Calculated properties

PET-MAD-S 1.6 (machine-learned potential) predicts that K4Na2SbBi (P-6m2, No. 187) has a bulk elastic modulus of 13 GPa.
r2SCAN meta-GGA gives Sr2CdH6 (strontium cadmium hydride) (P-3m1, No. 164) (on the lattice of Sr2MgH6) a bulk elastic modulus of 58 GPa.